Computed values

With r²SCAN, we obtain for Ni80Ta9P6Al5 amorphous alloy (remark: a learned potential made the glass; the density missed its lab check) a mean coordination by solid-angle shells of 12.130 and a mean bond length by solid-angle shells of 2.513 Å.

With r²SCAN, we obtain for Co59B30Ta11 amorphous alloy (remark: a learned potential made the glass; the density missed its lab check) a mean coordination by solid-angle shells of 11.820 and a mean bond length by solid-angle shells of 2.404 Å.

Calculations on Co67P14Si10Zr9 amorphous alloy with r²SCAN (remark: a learned potential made the glass; the density missed its lab check) yield a mean coordination by solid-angle shells of 11.915 and a mean bond length by solid-angle shells of 2.548 Å.

With r²SCAN, we obtain for Fe60B28Ni12 amorphous alloy (remark: a learned potential made the glass; the density missed its lab check) a mean coordination by solid-angle shells of 11.925 and a mean bond length by solid-angle shells of 2.407 Å.

Calculations on Zr52Cu48 amorphous alloy with r²SCAN (remark: a learned potential made the glass; the density missed its lab check) yield a mean coordination by solid-angle shells of 12.090 and a mean bond length by solid-angle shells of 2.916 Å.

With r²SCAN, we obtain for Fe81Si7B6Ta6 amorphous alloy (remark: a learned potential made the glass; the density missed its lab check) a mean coordination by solid-angle shells of 12.400 and a mean bond length by solid-angle shells of 2.577 Å.

Calculations on Zr51Al28Si21 amorphous alloy with r²SCAN (remark: a learned potential made the glass; the density missed its lab check) yield a mean coordination by solid-angle shells of 11.693 and a mean bond length by solid-angle shells of 2.998 Å.

With r²SCAN, we obtain for a-W62Zr21N17 (remark: a learned potential made the glass) a mean coordination by solid-angle shells of 11.340 and a mean bond length by solid-angle shells of 2.845 Å.

With r²SCAN, we obtain for Ca10Co20Cu70 amorphous alloy (remark: a learned potential made the glass; the density missed its lab check) a mean coordination by solid-angle shells of 12.057 and a mean bond length by solid-angle shells of 2.648 Å.

Calculations on Ni71Nb29 amorphous alloy with r²SCAN (remark: a learned potential made the glass; the density missed its lab check) yield a mean coordination by solid-angle shells of 12.193 and a mean bond length by solid-angle shells of 2.614 Å.

Calculations on Ni46Fe20Co19Ta15 amorphous alloy with r²SCAN (remark: a learned potential made the glass; the density missed its lab check) yield a mean coordination by solid-angle shells of 12.290 and a mean bond length by solid-angle shells of 2.572 Å.

Calculations on Fe68B20Zr12 amorphous alloy with r²SCAN (remark: a learned potential made the glass; the density missed its lab check) yield a mean coordination by solid-angle shells of 12.005 and a mean bond length by solid-angle shells of 2.556 Å.

With r²SCAN, we obtain for Co71B23Ta6 amorphous alloy (remark: a learned potential made the glass; the density missed its lab check) a mean coordination by solid-angle shells of 12.110 and a mean bond length by solid-angle shells of 2.413 Å.

Calculations on Fe57B30Hf13 amorphous alloy with r²SCAN (remark: a learned potential made the glass; the density missed its lab check) yield a mean coordination by solid-angle shells of 11.670 and a mean bond length by solid-angle shells of 2.489 Å.

Calculations on Co83Nb6Ta6Zr5 amorphous alloy with r²SCAN (remark: a learned potential made the glass; the density missed its lab check) yield a mean coordination by solid-angle shells of 12.575 and a mean bond length by solid-angle shells of 2.598 Å.

With r²SCAN, we obtain for Fe71B24W5 amorphous alloy (remark: a learned potential made the glass; the density missed its lab check) a mean coordination by solid-angle shells of 12.130 and a mean bond length by solid-angle shells of 2.47 Å.